DFT results

| Crystal | Space group | Case | Method | Remark | Result |
|---|---|---|---|---|---|
| monoclinic ZrO2 | No. 14 | vanadium replacing zirconium, lowest-energy configuration for each charge state | r²SCAN | not checked against measurements | relaxation volume ΔV_rel of the -1 charge state, Fermi energy at the valence band edge -3.0 Å3; relaxation volume in charge state -1 with the Fermi level at the conduction band minimum -3.1 Å3 |
| otherwise hydrogen-covered germanium (001)-(2×1) surface | - | reaction SnH3* + H* → SnH2* + H2(g) (elimination from an adsorbed fragment; the group's H leaves with the other site's H) at the two atoms of one dimer (Ge-SnH3 and Ge-H), slab model with a 2.56 nm² lateral cell | HSE06-D3(BJ)//r²SCAN+rVV10 | not checked against measurements; the path's product lies well above the lowest | Eb,rev referenced to the adsorbed products 0.08 eV |
| α-cristobalite SiO2(101) slab with single (Q3) silanols at a coverage of 4.9 nm⁻² | - | C atom (in C7H17HfN2O2; bonded to H and 2 O) of the adsorbed product of the step O-Hf(NEtMe)3* + HCOOH → O-Hf(NEtMe)2(O2CH)* + HNEtMe (earlier: Hf(NEtMe)4 binds at O-H and loses NEtMe as HNEtMe), coverage 0.61 × 10¹⁴ cm⁻² | r²SCAN+rVV10 | the product may have lower forms | d_C-H 1.10 Å; min. C-O bond distance 1.26 Å; largest bond length d(C–O) 1.27 Å; vertical position with respect to the top non-H surface atom prior to adsorption 2.3 Å |
| AlN (P63mc) with Ge on 2.78% of the Al sites (1.3×10²¹ cm⁻³) | - | periodic array of neutral dopants, at the undoped r2SCAN lattice, no spin-orbit coupling | TASK on r²SCAN geometries | not checked against measurements | spin magnetic moment per dopant atom 1 μ_B; magnetic moment of the germanium atom 0.32 μ_B; magnetic moment on the neighbours of Ge 0.44 μ_B |
| Co | No. 194 | (0001) cleavage with F occupying interstitial sites on the fracture plane, 4.78 F atoms/nm² (1 per 4 primitive in-plane cells), charge-neutral supercell, cleavage plane between atomic layers 1.98 Å apart, F in the crystal prior to cleavage | GGA-PBEsol | - | F Bader charge -0.79 e; shortest fluorine-cobalt distance 1.997 Å; F site moment, m(F) 0.12 μ_B; length increase ΔL perpendicular to the sheet 0.46 Å |
| the aqueous cleavage of the Si-B bond of SiH2(OH)-BH3⁻ (a cluster model of boron-doped silicon) by OH⁻ with N(CH3)4⁺ | - | 3 further explicit waters, etchant at 1 mol/L, its parts already together, direct path with no adduct | r²SCAN-D4/SMD//B3LYP-D4 | this method missed its lab check | relative Gibbs energy of the pre-reactive complex (25 °C, separated reactants as zero) 2.7 kJ mol⁻¹; free energy of TS1 (H transfer) relative to isolated reactants at 25 °C 121.8 kJ mol⁻¹; relative Gibbs energy of the intermediate (bond unbroken, 25 °C, separated reactants = 0) 54.9 kJ mol⁻¹; Gibbs energy of the second transition state relative to the separated reactants (Si-O forms, Si-B breaks and 2 H transfers, 25 °C) 104.8 kJ/mol; relative free energy of the product complex (PC) at 25 °C, with the sum of the isolated reactants set to zero -108.7 kJ mol⁻¹ |
| the reaction cyclo[CH2CH2CH2CH2CH2CH2]* → cyclo[CH2CH2CH2CH2CH2CH]* + H* on Si-terminated C49-TiSi2(021) (axes a < c < b) | - | - | harmonic transition-state theory on RPBE//rev-vdW-DF2 | the reactant is unbound in this method, so this means little | log₁₀ of the forward rate constant kf (s⁻¹) at 200 °C -4.9; log₁₀ of the forward rate constant kf (s⁻¹) at 300 °C -1.8; log₁₀ of the forward rate constant kf (s⁻¹) at 400 °C 0.3 |
| amorphous Ga-Zn-O with Ga:Zn = 1:2 | - | O atom (bonded to 1 Ga and 2 Zn; 2.80 Å from the defect) at interstitial H (charge -1; as H on metal; nearest metals Zn at 1.6 Å, Zn at 2.0 Å, Zn at 2.7 Å, Zn at 2.9 Å and Zn at 3.0 Å) | LAK on r²SCAN geometries | such values missed their lab check; a learned potential made the glass; usually not the lowest form at this charge; includes a lasting rearrangement of the glass | NQCC C_Q for ¹⁷O 5.17 MHz |